Simulation summary

| crystal | symmetry | functional | remark | result |
|---|---|---|---|---|
| SnWS4 | Pmma | PBEsol | doubtful: the cells may differ in a second way, such as a distortion that only some of them made, so their differences needn't come from the stated change | formation energy -0.37 eV atom⁻¹ |
| Hf4Zn2Sn5 | P2/m | r2SCAN | - | crystal density 10.28 g/cm³; avg. NN distance r_NN 2.809 angstrom; unit-cell parameter a 7.632 angstrom; lattice constant b 3.111 angstrom; unit-cell parameter c 9.783 angstrom; lattice parameter β (conventional cell) 90.26 degrees |